Simulation summary

According to r2SCAN+rVV10, the (001) surface of Bi2ScS4Br (P21/m) has a surface energy γ of 0.20 J m⁻².

According to DFT (r2SCAN), the (100) surface of Er3Pd8Sb4 (Fm-3m) has a surface energy γ of 1.08 J m⁻².

According to DFT (r2SCAN), the (0001) surface of AlS (R3m) has a surface energy γ of 0.03 J m⁻².

According to DFT (PBEsol), the (10-11) surface of Ba4Nb2O9 (P-62m) has a surface energy γ of 0.61 J m⁻².

According to r2SCAN+rVV10, the (01-12) surface of BaHgO2 (R-3m) has a surface energy γ of 0.40 J m⁻².

According to DFT (r2SCAN), bcc vanadium(2 1 1) surface has a surface energy γ of 2.97 J m⁻². In the lab, V (bcc, Im-3m) shows a mean surface energy of 2.5 J/m².

According to DFT (r2SCAN), Zr₃Al₂N(2 2 1) surface (P4₁32) has a surface energy γ of 1.84 J m⁻².

At the r2SCAN+rVV10 level, Zr₃N₂(11-23) surface (R-3c) shows a surface energy γ of 2.22 J m⁻².

At the DFT (PBEsol) level, the (211) surface of V3Zn (Pm-3n) shows a surface energy γ of 2.40 J m⁻².

According to r2SCAN+rVV10, B2 ScAu(1 1 0) surface has a surface energy γ of 1.43 J m⁻².

According to DFT (r2SCAN), Pd₄SnSb₃(1 0 0) surface (Imm2) has a surface energy γ of 0.88 J m⁻².

At the DFT (r2SCAN) level, TmCuTe₂(0001) surface (P3m1) (remark: may be polar) shows a surface energy γ of 0.25 J m⁻².

At the r2SCAN+rVV10 level, the (100) surface of BaPd2S3 (P21/m) shows a surface energy γ of 0.70 J m⁻².

According to r2SCAN+rVV10, the (10-14) surface of Li5Sn2 (R-3m) has a surface energy γ of 0.78 J m⁻².

According to DFT (r2SCAN), the (0 0 1) facet of titanium(IV) carbonate (Ti(CO₃)₂) (P2₁/c) has a surface energy γ of 0.50 J m⁻².

According to r2SCAN+rVV10, the (211) surface of In2GeSe (I-42d) has a surface energy γ of 0.65 J m⁻².

According to DFT (r2SCAN), the (001) surface of Ti2MoAu (P4/mmm) has a surface energy γ of 1.78 J m⁻².

At the r2SCAN+rVV10 level, the (010) surface of Th3C2O (Immm) shows a surface energy γ of 1.24 J m⁻².

At the r2SCAN+rVV10 level, the (001) surface of MgB2O4 (Pbcn) shows a surface energy γ of 0.79 J m⁻².

According to DFT (r2SCAN), SmSc(BO₃)₂(10-17) surface (R-3) has a surface energy γ of 1.10 J m⁻².

According to DFT (r2SCAN), Bi₃ScMo₂O₁₂(1 0 0) surface (C2/c) has a surface energy γ of 0.51 J m⁻².

At the DFT (r2SCAN) level, the (100) surface of zinc-blende CdSe (F-43m) shows a surface energy γ of 0.47 J m⁻².

At the DFT (r2SCAN) level, RhCuB(1 0 1) surface (Fdd2) shows a surface energy γ of 1.85 J m⁻².

According to DFT (r2SCAN), Rb₂NdP₅O₁₅(1 1 0) surface (Cc) (remark: may be polar) has a surface energy γ of 0.69 J m⁻².